DFT results

| compound | symmetry | case | theory | energy of formation [eV] |
|---|---|---|---|---|
| hafnium tantalum carbide (HfTaC₂) | No. 227 | neutral carbon vacancy (V(C)), C-rich | r2SCAN meta-GGA | 1.16 |
| beryllium gallium aluminum oxide (BeGaAlO₄) | No. 62 | neutral oxygen vacancy (V(O)), O-rich | r2SCAN meta-GGA | 6.33 |
| barium tantalum oxide (Ba₃Ta₄O₁₂) | No. 229 | neutral oxygen vacancy (V(O)), O-rich | r2SCAN meta-GGA | 7.13 |
| actinium bismuth sulfide (Ac₃BiS₃) | No. 198 | neutral sulfur vacancy (V(S)), S-rich | r2SCAN+rVV10 | 4.21 |
| Li₂Ag₈Pb₅Mg₅S₂₀ | No. 82 | neutral silver vacancy (V(Ag)), Ag-rich | r2SCAN+rVV10 | 1.04 |
| SrPb2Bi | Cmcm | neutral Bi vacancy, Bi-rich | r2SCAN+rVV10 | 0.67 |
| yttrium gallium telluride (Y₅GaTe₅) | No. 12 | neutral tellurium vacancy (V(Te)), Te-rich | r2SCAN+rVV10 | 3.82 |
| Sr₁₁Ge₄N₆ | No. 125 | neutral strontium vacancy (V(Sr)), Sr-rich | r2SCAN meta-GGA | 2.16 |
| Ta-Ni-Ga compound TaNiGa | No. 63 | neutral nickel vacancy (V(Ni)), Ni-rich | r2SCAN meta-GGA | 2.05 |
| manganese protactinium uranium nitride (MnPaU₃N₈) | No. 107 | neutral nitrogen vacancy (V(N)), N-rich | r2SCAN meta-GGA | 0.63 |
| strontium lanthanum aluminum oxide (Sr₃La₅Al₈O₂₄) | No. 221 | neutral oxygen vacancy (V(O)), O-rich | r2SCAN meta-GGA | 0.24 |
| Zr₃TeO₈ | No. 14 | neutral zirconium vacancy (V(Zr)), Zr-rich | r2SCAN meta-GGA | 11.50 |